Calculated properties

InP (F4̄3m), Si_P substitutional defect in the P core of a pure-edge Lomer dislocation, Burgers vector 1/2⟨110⟩, line along ⟨110⟩, glide plane (001), core structure: 5/7 ring, one defect per 16.7 Å of line; r2SCAN (remark: this method missed its lab check in Si; includes the potential of a charged line, which depends on the cell; the crystal between the cell's cores is strongly sheared); binding energy to the dislocation (positive = attractive) at a Fermi level 0.37 eV above the VBM 0.86 eV; binding energy to the dislocation (positive = attractive) at a Fermi level 0.61 eV above the VBM 0.86 eV
SiC (F4̄3m), B_Si substitutional defect in the Si core of a pure-edge Lomer dislocation, Burgers vector 1/2⟨110⟩, line along ⟨110⟩, glide plane (001), core structure: 5/7 ring, one defect per 12.3 Å of line; dielectric-dependent r2SCAN hybrid on r2SCAN geometries (remark: the same calculation in r2SCAN missed its lab check in Si; the crystal between the cell's cores is strongly sheared); segregation energy from the bulk (charge state -1) to the dislocation core (charge state +1), Fermi level at mid-gap, sign chosen so that positive means attraction 1.20 eV
Si (Fd3̄m), Ni_Si at the 60° perfect dislocation, Burgers vector 1/2⟨110⟩, line along ⟨110⟩, glide plane (111), core structure: glide set, with a 5/7 ring and its core atoms paired along the line, one defect per 15.4 Å of line; r2SCAN (remark: this method missed its lab check; the clean dislocation would itself be charged); segregation energy from the bulk (charge state -1) to the dislocation core (charge state 0), Fermi level at mid-gap, sign chosen so that positive means attraction 1.97 eV
GaAs (F-43m), interstitial Zn at the As core of the Lomer edge dislocation, Burgers vector 1/2⟨110⟩, line along ⟨110⟩, glide plane (001), core structure: 5/7 ring, one defect per 16.0 Å of line; r2SCAN (remark: this method missed its lab check in Si; may be much too strong, as the cell's other dislocations add to the shear; the crystal between the cell's cores is strongly sheared); binding energy to the dislocation (positive = attractive) at a Fermi level 0.24 eV above the VBM 0.80 eV; binding energy to the dislocation (positive = attractive) at a Fermi level 0.37 eV above the VBM 1.06 eV